First-principles data

Within DFT-HSE06, O on P's site in zinc-blende InP (space group F-43m) (charge -1) (remark: from a small supercell, whose images affect the defect strongly) is found to have an onsite force constant Φ_ii of the oxygen atom along any direction of 4.3 eV/Å².
Within DFT-PBEsol, O at an interstitial site in gallium arsenide (charge -2) is found to have an onsite force constant Φ_ii of the oxygen atom along any direction of 8.9 eV/Å².
An O-for-P substitution in zinc blende aluminum phosphide (charge -1, O relaxed off the site) was studied in DFT-r2SCAN, where its on-site IFC of O (softest axis) equals 4.5 eV/Å², its middle eigenvalue of the on-site force-constant matrix of O equals 9.0 eV/Å² and its on-site IFC of O (stiffest axis) equals 18.5 eV/Å².
Within DFT-HSE06, wurtzite beryllium oxide (space group P6_3mc) is found to have an onsite force constant Φ_ii of the oxygen atom along any direction of 21.4 eV/Å².
Within DFT-PBEsol, magnesium oxide is found to have an onsite force constant Φ_ii of the oxygen atom along any direction of 11.9 eV/Å².
Within DFT-PBEsol, corundum (alumina) is found to have an on-site IFC of O (softest axis) of 11.6 eV/Å², a middle eigenvalue of the on-site force-constant matrix of O of 18.5 eV/Å² and an on-site IFC of O (stiffest axis) of 23.9 eV/Å².
An O-for-As substitution in aluminum arsenide (charge +1, O relaxed off the site) was studied in DFT-r2SCAN, where its on-site IFC of O (softest axis) equals 5.7 eV/Å², its middle eigenvalue of the on-site force-constant matrix of O equals 10.5 eV/Å² and its on-site IFC of O (stiffest axis) equals 10.5 eV/Å².
Within DFT-r2SCAN, an O-for-P substitution in cubic boron phosphide (charge -1, O relaxed off the site) is found to have an on-site IFC of O (softest axis) of 4.8 eV/Å², a middle eigenvalue of the on-site force-constant matrix of O of 9.1 eV/Å² and an on-site IFC of O (stiffest axis) of 31.1 eV/Å².
Within DFT-r2SCAN, zinc oxide is found to have an on-site IFC of O (softest axis) of 12.5 eV/Å², a middle eigenvalue of the on-site force-constant matrix of O of 13.2 eV/Å² and an on-site IFC of O (stiffest axis) of 13.2 eV/Å².
Within DFT-HSE06, O at an interstitial site in aluminum nitride (neutral) is found to have an on-site IFC of O (softest axis) of 3.2 eV/Å², a middle eigenvalue of the on-site force-constant matrix of O of 20.0 eV/Å² and an on-site IFC of O (stiffest axis) of 48.9 eV/Å².
Within DFT-HSE06, an O-for-P substitution in gallium phosphide (charge +1) is found to have an on-site IFC of O (softest axis) of 4.4 eV/Å², a middle eigenvalue of the on-site force-constant matrix of O of 10.9 eV/Å² and an on-site IFC of O (stiffest axis) of 10.9 eV/Å².
baddeleyite (zirconia) (threefold O site) was studied in DFT-r2SCAN, where its on-site IFC of O (softest axis) equals 4.5 eV/Å², its middle eigenvalue of the on-site force-constant matrix of O equals 13.3 eV/Å² and its on-site IFC of O (stiffest axis) equals 23.7 eV/Å².
An O-for-C substitution in 4H-silicon carbide (4H polytype, hexagonal (h) C site, charge +1, 1 unpaired electron) was studied in DFT-HSE06 (remark: from a small supercell, whose images affect the defect strongly), where its on-site IFC of O (softest axis) equals 6.9 eV/Å², its middle eigenvalue of the on-site force-constant matrix of O equals 13.7 eV/Å² and its on-site IFC of O (stiffest axis) equals 14.8 eV/Å².
Within DFT-PBEsol, O on Si's site in diamond cubic Si (space group Fd-3m) (charge -1, 1 unpaired electron, O relaxed off the site, like an interstitial beside a vacancy) (remark: from a small supercell, whose images affect the defect strongly; rough, as an atom is too loosely held to be harmonic; sensitive to a small gap between the defect's levels) is found to have an on-site IFC of O (softest axis) of 1.6 eV/Å², a middle eigenvalue of the on-site force-constant matrix of O of 4.1 eV/Å² and an on-site IFC of O (stiffest axis) of 34.8 eV/Å².
Substitutional O in cubic diamond (carbon) (charge -1, 1 unpaired electron) was studied in DFT-r2SCAN (remark: rough, as its spin state depends on the k-points), where its on-site IFC of O (softest axis) equals 11.3 eV/Å², its middle eigenvalue of the on-site force-constant matrix of O equals 27.8 eV/Å² and its on-site IFC of O (stiffest axis) equals 44.9 eV/Å².
Within DFT-HSE06, substitutional O in germanium (charge -2, O relaxed off the site, like an interstitial beside a vacancy) (remark: rough, as its electronic state depends on the k-points; rough, as an atom is too loosely held to be harmonic; rough, as it relaxed to another structure than r2SCAN's; that move may be an artifact of one k-point) is found to have an on-site IFC of O (softest axis) of 1.1 eV/Å², a middle eigenvalue of the on-site force-constant matrix of O of 4.0 eV/Å² and an on-site IFC of O (stiffest axis) of 27.7 eV/Å².
Within DFT-PBEsol, O on N's site in wurtzite InN (space group P63mc) (charge +1) (remark: the host's gap nearly or wholly closes in this functional) is found to have an on-site IFC of O (softest axis) of 8.0 eV/Å², a middle eigenvalue of the on-site force-constant matrix of O of 8.2 eV/Å² and an on-site IFC of O (stiffest axis) of 8.2 eV/Å².